r2SCAN+rVV10 gives RbLiSn2Te3 (R3m) a static permittivity of 36.

DFT-r2SCAN gives PmTaO4 (P21/c) a static permittivity of 36.

r2SCAN+rVV10 predicts that P$_{2}$SeS$_{2}$ (C2) has a static permittivity of 8.

r2SCAN+rVV10 gives Mg$_{2}$Ru(CN)$_{6}$ (P$\bar{3}$1m) a static permittivity of 6.

r2SCAN+rVV10 gives SiOTe (Cmc21) a static permittivity of 7.

r2SCAN+rVV10 gives K2Se3 (Cmc21) a static permittivity of 9.

r2SCAN+rVV10 predicts that Bi$_{2}$CdTe$_{4}$ (R$\bar{3}$m) has a static permittivity of 58.

DFT-HSE06 gives Pb$_{2}$BiNbO$_{6}$ (R3) a static permittivity of 30.

r2SCAN+rVV10 gives LaAg(IO$_{3}$)$_{4}$ (Cc) a static permittivity of 12.

DFT-r2SCAN predicts that K$_{2}$ZrF$_{6}$ (C2/c) has a static permittivity of 8.

r2SCAN+rVV10 gives Li$_{2}$BiInTe$_{4}$ (I$\bar{4}$2m) a static permittivity of 18.

r2SCAN+rVV10 gives alpha-NaFeO2-type SrHfN2 (R-3m) a static permittivity of 92.

r2SCAN+rVV10 predicts that PbRu(CN)$_{4}$ (P2$_{1}$) has a static permittivity of 8.

r2SCAN+rVV10 predicts that LiSrAlSb$_{2}$ (I$\bar{4}$m2) has a static permittivity of 25.

DFT-r2SCAN predicts that RbNaMg$_{2}$F$_{6}$ (P4mm) has a static permittivity of 14.

DFT-r2SCAN predicts that Li$_{2}$BeF$_{4}$ (I$\bar{4}$2m) has a static permittivity of 4.

DFT-r2SCAN gives CaBr$_{2}$O$_{4}$ (C2/m) a static permittivity of 9.

DFT-r2SCAN predicts that Lu$_{8}$Os$_{3}$O$_{12}$F$_{24}$ (P$\bar{4}$m2) has a static permittivity of 6.

r2SCAN+rVV10 predicts that Cu$_{4}$TiS$_{4}$ (I$\bar{4}$2m) has a static permittivity of 10.

DFT-r2SCAN gives AgBiS2 (R-3m) a static permittivity of 91.

DFT-r2SCAN predicts that Ra$_{3}$Ga$_{2}$N$_{4}$ (Pnna) has a static permittivity of 28.

r2SCAN+rVV10 predicts that demicheleite-(Cl) (BiSCl) (Pnma) has a static permittivity of 30.

DFT-r2SCAN gives Na$_{2}$PdCl$_{4}$ (P4/m) a static permittivity of 10.

DFT-r2SCAN predicts that TlLaCdSe$_{3}$ (R3m) has a static permittivity of 18.

r2SCAN+rVV10 predicts that Ba$_{2}$ZrO$_{3}$F$_{2}$ (I$\bar{4}$m2) has a static permittivity of 18.

DFT-PBE predicts that ScAgZnAsP (P3m1) has a static permittivity of 42.

DFT-r2SCAN predicts that CsH$_{2}$F$_{3}$ (C2) has a static permittivity of 5.

r2SCAN+rVV10 predicts that RbB2F7 (P1) has a static permittivity of 4.

DFT-HSE06 gives ThNF (P4/nmm) a static permittivity of 20.

DFT-PBEsol predicts that layered perovskite Nd$_{2}$Ti$_{2}$O$_{7}$ has a static permittivity of 37. Measurements on Nd2Ti2O7 (P21) find a static permittivity of 36.5 (ceramic, at 9.1 GHz).

r2SCAN+rVV10 gives TlBO$_{2}$ (P2$_{1}$) a static permittivity of 9.

DFT-HSE06 gives CaCN$_{2}$ (R$\bar{3}$m) a static permittivity of 8.